formula	theory	remark	result
monoclinic Gd$_3$BiO$_3$(100) with a cubic Fe$_4$N(100) overlayer	r²SCAN+rVV10 with HSE06 band edges	this method failed a lab check: a barrier's change between two metals on one substrate; 4f levels left out	electron barrier 0.722 eV; hole barrier -0.100 eV
Ru(0001) coating on corundum-structured Ga$_2$O$_3$(11$\bar{2}$0)	r²SCAN+rVV10 with HSE06 band edges	-	electron barrier 1.08 eV
Os(0001) on YOF(0001) (rhombohedral oxyfluoride structure)	r²SCAN+rVV10 with HSE06 band edges	-	electron barrier 3.31 eV
Re on BP(001)	r²SCAN with HSE06 band edges	this method failed a lab check: a barrier's change between two contacts on one III–V crystal; this method failed a lab check: a barrier's change between two nitrides or other such compounds on Si or Ge	electron barrier 1.11 eV; hole barrier 0.841 eV
hexagonal ZnO(10$\bar{1}$0) with an orthorhombic TiSi(210) overlayer	r²SCAN+rVV10 with HSE06 band edges	this method failed a lab check: a barrier's change between two metals on one substrate	electron barrier 0.0196 eV; hole barrier 2.50 eV
Sb(0001) coating on baddeleyite-structured ZrO$_2$(001)	r²SCAN+rVV10 with HSE06 band edges	-	electron barrier 1.53 eV
Dy deposited on InAs(110)	r²SCAN with HSE06 band edges	this method failed a lab check: a barrier's change between two contacts on one III–V crystal; this method failed a lab check: a barrier's change between two nitrides or other such compounds on Si or Ge; 4f levels left out	electron barrier -0.413 eV; hole barrier 0.662 eV
cubic SrZrO$_3$(110) with a monoclinic CuAl(001) overlayer	r²SCAN+rVV10 with HSE06 band edges	this method failed a lab check: a barrier's change between two metals on one substrate	electron barrier 0.683 eV; hole barrier 4.17 eV
monoclinic As$_2$Se$_3$(010) with a hexagonal Co(0001) overlayer	r²SCAN+rVV10 with HSE06 band edges	this method failed a lab check: a barrier's change between two metals on one substrate	electron barrier 1.11 eV; hole barrier 0.856 eV
monoclinic HfSe$_3$(001) with an orthorhombic IrGe(011) overlayer	r²SCAN+rVV10 with HSE06 band edges	this method failed a lab check: a barrier's change between two metals on one substrate	electron barrier 0.188 eV; hole barrier 0.639 eV
tetragonal Zr$_3$GeO$_8$(001) with a δ-NbN(100) overlayer	r²SCAN+rVV10 with HSE06 band edges	this method failed a lab check: a barrier's change between two metals on one substrate	electron barrier 1.61 eV; hole barrier 4.11 eV
monoclinic Y$_2$Si$_2$O$_7$(010) with a fcc Al(111) overlayer, lattice match 3	r²SCAN+rVV10 with HSE06 band edges	this method failed a lab check: a barrier's change between two metals on one substrate	electron barrier 2.31 eV; hole barrier 4.31 eV
tetragonal BiOF(001) with a trigonal PtSe$_2$(0001) overlayer	r²SCAN+rVV10 with HSE06 band edges	this method failed a lab check: a barrier's change between two metals on one substrate	electron barrier 1.73 eV; hole barrier 2.47 eV
NbB2 on AlSb(110)	r²SCAN with HSE06 band edges	this method failed a lab check: a barrier's change between two contacts on one III–V crystal; this method failed a lab check: a barrier's change between two nitrides or other such compounds on Si or Ge	electron barrier 0.719 eV; hole barrier 0.852 eV
hexagonal ScAl$_3$C$_3$(0001) with a cubic Ca(111) overlayer	r²SCAN+rVV10 with HSE06 band edges	this method failed a lab check: a barrier's change between two metals on one substrate	electron barrier -0.162 eV; hole barrier 0.892 eV
hexagonal WS$_2$(0001) with an orthorhombic NiSi(001) overlayer	r²SCAN+rVV10 with HSE06 band edges	this method failed a lab check: a barrier's change between two metals on one substrate	electron barrier 0.488 eV; hole barrier 1.02 eV
tetragonal SrHCl(001) with a hexagonal Mg(0001) overlayer	r²SCAN+rVV10 with HSE06 band edges	this method failed a lab check: a barrier's change between two metals on one substrate	electron barrier 1.80 eV; hole barrier 3.24 eV
ML SnS/PdTe$_2$	r²SCAN+rVV10 with HSE06 band edges	this method failed a lab check: a barrier's change between two contacts, against spectra	electron barrier 1.29 eV; hole barrier 0.843 eV
cubic CaS(100) with a cubic TiC(100) overlayer	r²SCAN+rVV10 with HSE06 band edges	this method failed a lab check: a barrier's change between two metals on one substrate	electron barrier 1.95 eV; hole barrier 1.44 eV
TiO$_2$(100) (P4$_2$/mnm) with a hexagonal WN(10$\bar{1}$0) overlayer	r²SCAN+rVV10 with HSE06 band edges	this method failed a lab check: a barrier's change between two metals on one substrate	electron barrier 0.498 eV; hole barrier 2.88 eV
hexagonal MoSe$_2$(0001) with a cubic YH$_2$(111) overlayer, lattice match 2	r²SCAN+rVV10 with HSE06 band edges	this method failed a lab check: a barrier's change between two metals on one substrate	electron barrier 0.432 eV; hole barrier 0.969 eV
orthorhombic InGaN$_2$(100) [wurtzite (11-20)] with an α-Ti$_3$AlC$_2$(0001) overlayer	r²SCAN+rVV10 with HSE06 band edges	this method failed a lab check: a barrier's change between two metals on one substrate	electron barrier -0.284 eV; hole barrier 1.88 eV
cubic RbCaF$_3$(110) with a bcc Mo(110) overlayer, lattice match 2	r²SCAN+rVV10 with HSE06 band edges	this method failed a lab check: a barrier's change between two metals on one substrate	electron barrier 2.78 eV; hole barrier 5.93 eV
ML ZrSe$_2$/Ti(0001)	r²SCAN+rVV10 with HSE06 band edges	the sheet didn't stay whole; this method failed a lab check: a barrier's change between two contacts, against spectra	electron barrier 0.566 eV; hole barrier 0.477 eV
ML MoSSe (S side down)/W(100)	r²SCAN+rVV10 with HSE06 band edges	the sheet didn't stay whole; this method failed a lab check: a barrier's change between two contacts, against spectra	electron barrier 0.756 eV; hole barrier 1.19 eV
cubic Rb$_2$Se(110) with a cubic ScSe(100) overlayer	r²SCAN+rVV10 with HSE06 band edges	this method failed a lab check: a barrier's change between two metals on one substrate	electron barrier 0.168 eV; hole barrier 2.46 eV
monoclinic Cu$_2$SiS$_3$(010) with a hexagonal YGa$_2$(0001) overlayer	r²SCAN+rVV10 with HSE06 band edges	this method failed a lab check: a barrier's change between two metals on one substrate	electron barrier 1.10 eV; hole barrier 1.41 eV
ZrGe$_2$ deposited on CdZnTe$_2$(001)	r²SCAN with HSE06 band edges	this method failed a lab check: a barrier's change between two contacts on one III–V crystal; this method failed a lab check: a barrier's change between two nitrides or other such compounds on Si or Ge	electron barrier 0.778 eV; hole barrier 0.699 eV
α-Al$_4$SiC$_4$(10$\bar{1}$0) with a cubic HfRu(110) overlayer	r²SCAN+rVV10 with HSE06 band edges	this method failed a lab check: a barrier's change between two metals on one substrate	electron barrier 0.923 eV; hole barrier 1.01 eV
scheelite CaWO$_4$(101) with an orthorhombic SrSn(001) overlayer	r²SCAN+rVV10 with HSE06 band edges	this method failed a lab check: a barrier's change between two metals on one substrate	electron barrier 1.18 eV; hole barrier 4.40 eV
cubic GaP(111)B with a MAX-phase Ti$_2$AlN(0001) overlayer	r²SCAN+rVV10 with HSE06 band edges	this method failed a lab check: a barrier's change between two metals on one substrate	electron barrier 1.20 eV; hole barrier 1.02 eV
Fm-3m Pt(111) on Pnnm Bi2O2S(110), fit 2	r²SCAN+rVV10 with HSE06 band edges	this method failed a lab check: a barrier's change between two metals on one substrate	electron barrier 0.237 eV; hole barrier 1.10 eV